DFT results

Ir(111) slab with a p(2×2) array of O adatoms in threefold fcc positions (¼ monolayer), surface O atom (bonded to Ir, and to Si of the adsorbate; 0.9 Å above the adsorbate-free surface's top heavy atom) beside reacted SiH(NMe2)3 (rearranged), adsorbed at a surface density of 0.98 × 10¹⁴ per cm² / r2SCAN+rVV10 (remark: other products may be lower) / O–Ir bond length: 2.06 angstrom / substrate–adsorbate bond distance d(O–Si): 1.57 angstrom